First-principles data

* gas-phase dissociation NEt → CH3CHN + H, parent molecule: ethylnitrene: CCSD(T)//ωB97X-D3(BJ) (remark: not checked against measurements) BDE at 0 K 1.25 eV
* gas-phase reaction ScCp3 + HF → ScCp2F + CpH: PBE0-D3(BJ) (remark: not checked against measurements; the reactants first form a complex; the barrier from the reactants' complex may be much higher) enthalpy of activation, ΔH‡, at T = 298 K for a single step, with separated reactants as the zero of enthalpy -59.2 kJ/mol, entropy change from separated reactants to the transition state of one step (298 K, 1 bar) -135 J/(mol K)
* gas-phase reaction GeCl₃(NH₂)⁻ → GeCl₂(NH₂) + Cl⁻: ωB97M-V//ωB97X-D3(BJ) (remark: not checked against measurements) dissociation energy at 0 K 1.74 eV
* gas-phase electron–GeCl₃(NiPr₂) collision process yielding the GeCl₂(NiPr₂)⁺ fragment ion, a neutral Cl atom and 2 free electrons: r2SCAN-D4//ωB97X-D3(BJ) (remark: not checked against measurements) thermochemical onset at 0 K 10.79 eV
* gas-phase dissociative electron attachment e⁻ + Nb(NtBu)Br3 → Nb(NtBu)Br2 + Br⁻: ωB97M-V//ωB97X-D3(BJ) (remark: not checked against measurements) thermochemical onset at 0 K 0.53 eV
* pristine (001) facet of monoclinic-phase HfO₂, ordered monolayer of the alcohol C4H10O (R-OH → RO* + H*, R = butyl, H* on a surface anion), 3.79 molecules per square nanometre, with 1 in the computational cell: rev-vdW-DF2 (remark: this kind of calculation missed its lab check; such tilts were far too large) tail-group tilt (from surface normal) 63 deg
* 3-atom Ag cluster on the clean buckled-dimer Ge(100)-p(2×2) surface, lowest-energy isomer identified, without surface reaction: DFT (PBEsol) (remark: the same calculation in r2SCAN+rVV10 missed its lab check; may include a change of the surface itself; an atom lies within the surface) energy required to detach a single atom from the cluster onto the bare surface as an isolated adatom 0.45 eV
* W (Im3̄m, No. 229), W on an interstitial site at the 1/2⟨111⟩ dislocation of screw character, Burgers vector b = 1/2⟨111⟩, ξ = ⟨111⟩, linear defect density of 1 per 8.2 Å: RPBE on PBEsol geometries (remark: the same calculation in r2SCAN missed its lab check; may not be converged with the cell's size) defect–dislocation binding energy, positive for attraction 3.27 eV
* low-cristobalite SiO₂(101) carrying 4.9 NH₂ per 100 Å², reaction N-H* + InMe3 → N-InMe2* + CH4 (first ligand exchange), cell area 1.63 nm²: HSE06-D3(BJ)//r2SCAN+rVV10 with a ωB97M-V cluster correction (remark: not checked against measurements; the surface is metastable, as it has a lower form) initial-state adsorption energy ΔE_ads (negative if energetically favourable) -1.19 eV, reaction energy from separated reactants to separated products -1.17 eV, energy of reaction with all products still adsorbed, relative to the isolated reactants -1.39 eV, energy cost of releasing the product molecule from the surface into the gas phase 0.22 eV
* a-InGaZnO (In:Ga:Zn = 3:1:2), O atom (bonded to 4 In; 2.89 Å from the defect) at an O vacancy holding two H (charge +2; as one H on metal and a hydroxyl; the missing O was bonded to 2 In, 1 Ga and 1 Zn; nearest metals In at 2.0 Å, In at 2.2 Å, Ga at 2.2 Å, Zn at 2.9 Å and Ga at 3.4 Å): DFT (r2SCAN) (remark: such values missed their lab check; a learned potential made the glass) C_Q(¹⁷O) 1.82 MHz, EFG asymmetry parameter η 0.44
* O in place of one Ti atom 1.1 Å below the Si/Ti-terminated Ti5Si3(0001) surface, O relaxes off the site: rev-vdW-DF2 (remark: this method missed its lab check on pure metals; a whole plane shifted sideways, so it may depend on the slab's size; metastable, as the impurity lies over 1 eV lower away from the site) energy to replace one titanium atom with oxygen, using gaseous H₂O minus H₂ as the source and solid titanium as the sink 1.33 eV, segregation energy relative to the equivalent site 3.8 Å below the surface (negative if this site is favored) -1.14 eV
* monoclinic (P21/c) Hf0.5Zr0.5O2 with Ca on 6.25% of the cation sites and compensating vacancies on 3.12% of the O sites, clamped to the polar phase's (111) plane at 0% biaxial strain, in its own lowest orientation, one quasi-random Hf15Zr15Ca2O62 cell: DFT (PBEsol) (remark: not checked against measurements; the monoclinic phase is strongly distorted) average clamped static dielectric constant 24.0, clamped out-of-plane static permittivity, long axis ≈55° and twofold axis ≈55° from the film normal, normal within its acute angle 21.8, average high-frequency dielectric constant ε∞ 4.99, minimum principal value of the static relative permittivity tensor at fixed strain 17.4, intermediate principal value of the clamped static dielectric tensor 23.2, largest principal static relative permittivity ε^S 31.3